Computed values

Compound  Symmetry  Functional  Result
Hf2TiSe6  P-3m1  optB88-vdW  atomic volume 24.6 A^3/atom
SrMnNO2  P4/mmm  r2SCAN  total magnetic moment per atom 0.40 μ_B/atom
Ni2Ag3Cu2Ga  Pmmm  PBEsol  calculated band-gap energy 0.00 eV
Cs6OBr4  R-3c  PBEsol  calculated minimum direct band gap 2.064 eV